Simulation summary

crystal  space group  case  method  remark  substitution energy [eV]
Ge2NiRuTi2  Pmn2_1, no. 31  In_Ge center (next to 1 Ni, 3 Ru and 5 Ti), 1/8 substitution  r2SCAN  -  2.14
Ca2CoNi3As4  C222  Fe substituting for Ni (4-fold site), 1 in 9  PBEsol  -  0.36
MoO4W  C2/m, no. 12  Sb_Mo center, 1/6 substitution  PET-OMAD-S (machine-learned potential)  -  2.35
Si3Ti2  Fmmm, no. 69  vanadium incorporated on the Ti sublattice (11-fold site), 1/12 substitution  SevenNet-l3i5 (machine-learned potential)  -  0.97
CuF5Hg  C2/m, no. 12  Cd_Hg center, 1/4 substitution  PET-OMat-S (machine-learned potential)  -  -2.25
Cu2HgS2Se2Si  Fmm2, no. 42  Ge_Si center, 1/4 substitution  HSE06  doubtful: it includes the strain energy of another functional's geometry  0.74
HfNb2Sn2Zr  I4mm, no. 107  Ga_Sn center (next to 4 Hf, 4 Nb and 1 Zr), 1/10 substitution  r²SCAN+rVV10+SOC  doubtful: it includes the strain energy of another functional's geometry  -0.12
CdCu2SnTe4  I-42m, no. 121  P_Te center, 1/16 substitution  r2SCAN  -  0.66
AlBNP  Pmc2_1, no. 26  Ga_B center, 1/8 substitution  HSE06  doubtful: it includes the strain energy of another functional's geometry  0.30
Au6Mg  P4/mmm, no. 123  In_Au center (8-fold site), 1/24 substitution  HSE06  -  -0.74
HNa3Te  P6_3/mmc, no. 194  Sb_Te center, 1/6 substitution  PET-OMat-S (machine-learned potential)  -  1.84
cobalt distannide (CoSn2)  I4/mcm, no. 140  Nb_Sn center, 1/16 substitution  MACE-MPA-0 (machine-learned potential)  -  0.39
As3BiSe6  P2_1/m, no. 11  Br_Se center (site 2 of 6), 1/24 substitution  HSE06  doubtful: it includes the strain energy of another functional's geometry  0.23
PW3  C2, no. 5  Te_P center, 1/8 substitution  LDA  doubtful: it includes the strain energy of another functional's geometry  4.65
cadmium diphosphide (CdP2)  Pna2_1, no. 33  Au_Cd center, 1/8 substitution  r2SCAN  -  1.03
D019 Ti3Sn  P63/mmc  Mg substituting for Sn, 1 in 6  HSE06  -  1.79